Calculated properties

Calculations on the reaction O-H* + Ru(PhEt)(Et-chd) → O-Ru(PhEt)(Et-chd·H)* (Ru(PhEt)(Et-chd) = (1-ethyl-1,4-cyclohexadiene)(ethylbenzene)ruthenium) at a full inhibitor layer of acetic acid (bound by AcOH + OH* → C2H3O2* + H2O; 3.4 per nm²), less one molecule per cell, on a-SiO2 slab with 4.1 surface OH per nm² (surface cell area 1.45 nm²) with rev-vdW-DF2//r2SCAN+rVV10 (remark: not checked against measurements; a spectator ligand has slipped on or left its metal; an unconfirmed saddle; crowded by its periodic images; one patch of a glass that a learned potential made; the slab has a lower form) yield an activation barrier (from the adsorbed state) of 1.69 eV.